First-principles data

When cubic CoPtPdCu (F-43m) is calculated with HSE, the net magnetic moment μ is 0.65 μB/atom.